When ordered CsCd₀.₅Hg₀.₅Sb (space group P6̄m2) is calculated with r2SCAN, the density is 5.570 g/cm³, the mean distance to the nearest neighbour is 3.240 Å, the lattice constant a is 4.883 Å, the lattice constant c is 11.87 Å and the mean distance from the Cs site to its 12 nearest neighbours is 4.094 Å.
When BaSr3Cd2Sb4 (space group Cm) is calculated with r2SCAN, the volume is 35.5 Å³/atom.
We ran PET-OMat-S (machine-learned potential) on CuS (space group P63mc) (-1.2% biaxial strain in the (0001) plane) and found that its energy relative to the unstrained cell is 1.656 meV/atom and its mean in-plane stress, positive in tension is -1.240 GPa.
When trigonal Se (space group P3121) (+3% biaxial strain in the (0001) plane) is calculated with r²SCAN+D3(BJ), the energy relative to the unstrained cell is 2.380 meV/atom and the mean in-plane stress, positive in tension is 0.509 GPa.
When BiSbSSe₂ (space group P3m1) is calculated with r²SCAN+D3(BJ), the computed band gap is 0.46 eV.
When Ti2Ni3Al (space group P4/mmm) is calculated with AM05, the volume is 12.6 Å³/atom.
When K2InBiI6 (space group R-3) is calculated with r2SCAN, the lowest optical phonon at the zone centre (negative if imaginary) is 30.48 cm⁻¹, the mean electronic relative permittivity is 5.298 and the long-wavelength refractive index (mean over directions) is 2.302.
When In3Al2P3As2 (space group Imm2) (+2% biaxial strain in the (001) plane) is calculated with PBEsol, the lowest optical phonon at the zone centre (negative if imaginary) is 46.94 cm⁻¹.
We ran LDA on ZnWSe4 (space group C2/c) (remark: doubtful: it includes the strain energy of another functional's geometry) and found that its energy of formation is -0.12 eV/atom.
When Zn2STe (space group R3m) is calculated with r2SCAN, the density is 5.037 g/cm³, the mean distance to the nearest neighbour is 2.435 Å, the lattice constant a is 4.078 Å, the lattice constant c is 39.89 Å and the mean distance from the Zn site to its 4 nearest neighbours is 2.501 Å.
We ran HSE06 on ordered MgSi₀.₅Ge₀.₅N₂ (space group Pc) and found that its computed band gap is 4.89 eV.
We ran PBEsol on AgCdAsS4 (space group I-4) and found that its shear modulus (Hill average) is 18.23 GPa, its Young's modulus (Hill average) is 46.58 GPa, its elastic constant C11 is 57.99 GPa, its elastic constant C12 is 35.14 GPa and its elastic constant C13 is 24.74 GPa.
We ran r²SCAN+D3(BJ) on Hf₂PtSe₃Te₃ (space group Cm) (-1% uniaxial strain parallel to [010]) (remark: without LO-TO splitting) and found that its top optical phonon is 217 cm-1.
We ran vdW-DF-C09 on NaIF₆ (space group R3̄) and found that its computed smallest direct gap is 3.949 eV.
When titanium ditelluride (space group Fd3̄m) is calculated with WC, the density of states within about 0.4 eV of the Fermi level is 0.540 states/eV per atom.
When ReSeS (space group P2/m) is calculated with r²SCAN+rVV10, the volume is 19.5 Å³/atom.
When MoGeO₂ (space group R3̄m) (-3% uniaxial deformation along [112̄0], cell otherwise fixed) is calculated with rMS-RPBEl (remark: doubtful), the density of states within about 0.2 eV of the Fermi level is 0.321 states/eV per atom.
We ran MACE-MPA-0 (machine-learned potential) on YAuSSe (space group Cmm2) (remark: without LO-TO splitting) and found that its top optical phonon is 284 cm-1.
When Ca4TeSI2 (space group P2/m) is calculated with LDA, the density of states within about 0.4 eV of the Fermi level is 0.443 states/eV per atom.
When ordered Cd₀.₂Zn₀.₈Se₀.₈Te₀.₂ (space group Cm) (constrained to the MgZn₄Se₄Te lattice) is calculated with r²SCANh+SOC, the computed band gap is 1.88 eV.
When BaMg₄Ga₂Si (space group P4/mmm) is calculated with PET-MAD-S 1.6 (machine-learned potential), the elastic constant C44 is 36.01 GPa, the Poisson's ratio (Hill average) is 0.220, the longitudinal speed of sound in a polycrystal is 5.010 km/s, the transverse speed of sound in a polycrystal is 3.002 km/s and the elastic Debye temperature is 343.0 K.
We ran PBEsol on RbY₂InS₄ (space group P6̄m2) and found that its lowest optical phonon at the zone centre (negative if imaginary) is 43.49 cm⁻¹, its mean electronic relative permittivity is 6.568, its long-wavelength refractive index (mean over directions) is 2.563 and its birefringence (extraordinary less ordinary index) is -0.162.
We ran PBEsol on CsRbThBaS₄ (space group P2/m) and found that its volume is 31.9 Å³/atom.
When LaNi4Ge (space group Cmmm) is calculated with PET-OMat-S (machine-learned potential), the lowest optical phonon at the zone centre (negative if imaginary) is 91.95 cm⁻¹.